Computed values

Compound	System	Functional	Product-state bond length of the newly formed Si–O bond [Å]	Product-state bond length of the newly formed H–O bond [Å]
hydroxylated (101) surface of α-cristobalite SiO$_2$, 4.9 OH nm⁻², all single silanols	reaction Hf-O-H* + SiH(NMe2)3 → Hf-O-SiH(NMe2)2* + HNMe2 (next cycle's ligand exchange; following O-H* + HfCl4 → O-HfCl3* + HCl and then O-HfCl3* + H2O → O-HfCl2(OH)* + HCl and then O-HfCl2(OH)* + H2O → O-HfCl(OH)2* + HCl and then O-HfCl(OH)2* + H2O → O-Hf(OH)3* + HCl; the grafted Hf is bonded to one O and one OH of the surface), 1.63 nm² cell	r2SCAN+rVV10	1.62	0.98